Computed values

Task: estimate the r²SCAN result for an O atom (bonded to 1 In, 1 Ga and 1 Zn; 2.79 Å from the defect) at an O vacancy holding two H (charge +2; as one H on metal and a hydroxyl; the missing O was bonded to 2 In, 1 Ga and 1 Zn; nearest metals Ga at 1.9 Å, In at 2.2 Å, In at 2.6 Å, Zn at 2.6 Å and Zn at 3.5 Å) in low-density amorphous InGaZnO4 (4.75 g/cm³) (remark: not checked against measurements; a learned potential made the glass; without the cell's charged background, about 0.2 eV higher per unit of positive charge; with the core hole its sign may differ).
Answer: O 1s binding energy shift in the initial-state approximation, relative to the O mean in the pristine film 0.26 eV and O 1s binding energy shift without final-state effects, relative to the same atom in the absence of the defect 0.28 eV